DFT results

formula, space group, system, functional, remark, electronic density of states near the Fermi level (within about 0.2 eV) [states/eV per atom]
RhSi, P21/c, -2.4% uniaxial strain along [001], GGA-PBEsol, "doubtful: the average over energy may be far from the value at the Fermi level itself, and can even change the other way", 0.079